Computed values

Calculations on MgCaK$_{2}$As$_{2}$ (space group P-4m2) with HISS yield an elastic stiffness coefficient c$_{33}$ of 44.28 GPa, an elastic stiffness coefficient c$_{44}$ of 11.12 GPa, a Voigt-Reuss-Hill Poisson ratio ν$_{VRH}$ of 0.252, a polycrystalline longitudinal sound velocity of 4.255 km s⁻¹, a transverse elastic wave velocity in the polycrystal of 2.451 km s⁻¹ and a Θ$_{D}$ (elastic) of 260.9 K.
Calculations on Pt2AgAu (space group P2/m) (-1% biaxial strain in the (001) plane) with EAM (force field) yield an atomic volume of 15.5 Å³ per atom.
Calculations on CrW$_{3}$Si$_{2}$C$_{6}$ (space group P3m1) with MACE-MPA-0 (machine-learned potential) yield an atomic volume of 11.5 Å³ per atom.
With MS-B86bl, we obtain for HgKLiTe (space group F-43m) an effective mass of electrons of 0.32 m_0.
Calculations on Ni$_{3}$SnGe$_{2}$ (space group P6/mmm) with HSE06 yield a near-Fermi-level density of states (DOS, window half-width ≈ 0.2 eV) of 0.428 states/eV per atom.
With WC, we obtain for ZnCdMg$_{2}$Te$_{4}$ (space group P-4m2) (+3% biaxial strain in the (110) plane) a strain energy per atom of 6.853 meV atom⁻¹ and a direction-averaged in-plane stress σ$_{ip}$ (positive for tension) of 1.085 GPa.
With PET-OMat-S (machine-learned potential), we obtain for GaPtGe (space group F-43m) a polycrystalline longitudinal sound velocity of 3.682 km s⁻¹, a transverse elastic wave velocity in the polycrystal of 1.424 km s⁻¹ and a Θ$_{D}$ (elastic) of 182.3 K.
Calculations on MgLa2Zn (space group P4/mmm) with PBEsol+SOC yield a near-Fermi-level density of states (DOS, window half-width ≈ 0.2 eV) of 0.889 states/eV per atom and an average Fermi velocity of 3.298 10⁵ m/s.
With TASK, we obtain for LaYCN2O2 (space group P3m1) (at 20 GPa) a computed smallest valence-to-conduction band gap at the same k-point of 5.808 eV.
With MACE-MPA-0 (machine-learned potential), we obtain for IrMnTaTi (space group F-43m) a frequency of the lowest Γ-point optical mode (negative values denote imaginary frequencies) of 152.4 cm-1.
Calculations on rhombohedral CsLaIn2I6 (space group R3, #146) (biaxial ε_∥ = +0.8%, (0001) plane) with r2SCAN yield a frequency of the lowest Γ-point optical mode (negative values denote imaginary frequencies) of 20.15 cm-1, a mean clamped-ion dielectric constant of 4.009 and a zero-frequency electronic refractive index (directional average) of 2.002.
With PET-MAD-S 1.6 (machine-learned potential), we obtain for In$_{4}$NPAs$_{2}$ (space group P-42m) an atomic volume of 24.0 Å³ per atom.
With HSE06, we obtain for cobalt phosphoselenide (CoPSe) (space group Pmn2$_{1}$) an atomic volume of 14.7 Å³ per atom.
With AM05, we obtain for MgS (space group F-43m) a maximum phonon frequency at Γ (simulation cell) of 340.2 cm-1.
Calculations on In3Al2As5 (space group R3m) (+4.5% uniaxial strain along [0001], other dimensions held) with evGW0@r2SCAN yield a computed VBM–CBM gap of 0.59 eV.
With HSE06, we obtain for In2AlGa3As6 (space group P1) (on the lattice of In2AlGa3P6) a computed smallest valence-to-conduction band gap at the same k-point of 1.935 eV.